Crystal & Symmetry & System & Theory & Result \\
\hline
V3MoC4 & P63/mmc & - & DFT-r2SCAN & bulk elastic modulus 323 GPa \\
trigonal Ba$_3$In$_2$Ge$_4$ & No. 157 & - & DFT-r2SCAN & net magnetic moment μ 0.00 μ_B/atom \\
tetragonal Li$_3$Y$_4$MgSn$_4$Bi$_4$ & No. 111 & - & r2SCAN+rVV10 & width of the photon-energy interval showing hyperbolic behaviour 0.12 eV; CIELAB chroma C*$_{ab}$ 1; lightness index L* 70; CIELAB red–green component -1; b* (yellowness/blueness) -1; lowest principal plasma energy 1.57 eV \\
cubic Ni$_3$Cu & No. 221 & - & r2SCAN, with independent particles & extinction coefficient κ of the film at a wavelength of 193 nm 1.91; film refractive index at 193 nm 1.18; thickness needed to block 193 nm light to OD 3 58 nm \\
Fe3N & C2221 & - & DFT-r2SCAN & formation energy -0.02 eV/atom \\
Mn3GeO8 & Cmmm & - & DFT-HSE06 & formation energy -1.64 eV/atom \\
tetragonal Mo$_5$Si$_3$ & - & spin-orbit: if heavy & isotropic Eliashberg theory in r2SCAN & r2SCAN superconducting transition temperature from isotropic Eliashberg theory including any spin-orbit correction 1.3 K \\
orthorhombic Cu$_3$ScO$_6$ & No. 65 & - & r2SCAN+U & modulus of rigidity (G) 79 GPa; E 208 GPa \\